Computed values

Crystal & Symmetry & Theory & Result \\
\hline
CaAgZnSi2 & I-4m2 & DFT (r2SCAN) & elastic stiffness C11 149 GPa; elastic stiffness C12 36.5 GPa; elastic stiffness C13 49.2 GPa; elastic stiffness C33 173 GPa; elastic stiffness C44 57.0 GPa; elastic stiffness C66 32.9 GPa \\
Sr3NbAs3O & Pnma & r2SCAN+rVV10 & elastic stiffness C44 13.3 GPa; elastic stiffness C55 19.9 GPa; elastic stiffness C66 19.0 GPa \\
MnInAlSe4 & I-4 & r2SCAN+rVV10 & elastic stiffness C16 0.4 GPa \\
PrNiSi2 & Cmcm & DFT (r2SCAN) & elastic stiffness C44 93.0 GPa; elastic stiffness C55 70.1 GPa; elastic stiffness C66 88.5 GPa \\
MgC2 & P4_2/mnm & DFT (r2SCAN) & elastic stiffness C11 136 GPa; elastic stiffness C12 118 GPa; elastic stiffness C13 38.7 GPa; elastic stiffness C33 115 GPa; elastic stiffness C44 16.5 GPa; elastic stiffness C66 101 GPa \\
Ruddlesden–Popper Cs2SnI2Cl2 & - & r2SCAN+rVV10 & elastic stiffness C11 42.3 GPa; elastic stiffness C12 10.5 GPa; elastic stiffness C13 5.9 GPa; elastic stiffness C33 32.2 GPa; elastic stiffness C44 2.3 GPa; elastic stiffness C66 9.1 GPa \\
La2Pt3ZnSi4 & P-4m2 & DFT (r2SCAN) & elastic stiffness C11 229 GPa; elastic stiffness C12 76.1 GPa; elastic stiffness C13 108 GPa; elastic stiffness C33 213 GPa; elastic stiffness C44 78.0 GPa; elastic stiffness C66 46.6 GPa \\
Zr2TeSe2 & Immm & r2SCAN+rVV10 & elastic stiffness C44 31.3 GPa; elastic stiffness C55 59.5 GPa; elastic stiffness C66 31.4 GPa \\